DFT results

| Formula | System | Functional | Remark | Isotropic ⁶⁹Ga hyperfine coupling a [MHz] | Axial ⁶⁹Ga hyperfine coupling b (A∥ = a + 2b) [MHz] |
|---|---|---|---|---|---|
| GaP | Cd–Cd complex (CdGa–CdGa), charge -1, spin 1/2, about C2v symmetry, nucleus: Ga with 4 P at 2.30 to 2.37 Å, 2.3 Å from the atom with the most spin, mean of 2 alike | HSE06 hybrid DFT | the isotropic part lacks core polarization | -44.1 | -1.17 |
| monoclinic Ga2O3 | Ge–Fe complex (GeGa–FeGa), charge 0, spin 2, on the Ga site with 4 O at a mean 1.84 Å and the Ga site with 6 O at a mean 2.00 Å, about C1 symmetry, nucleus: Ga with 4 O at 1.81 to 1.86 Å, 3.36 Å from the atom with the most spin | DD-PBE0 on HSE06 geometries | the isotropic part lacks core polarization | 9.22 | 0.63 |